Computed values

Within r2SCAN meta-GGA, Se_{Cl} (6-fold site) in Cs2InCl5 in P4/mmm (1 in 20) is found to have a cell parameter a of 7.496 Å, a unit-cell edge length c of 5.223 Å, an average of the 2 shortest interatomic distances from the doping site of 2.669 Å and a ΔV/V (per-atom volumes) of 1.558 %.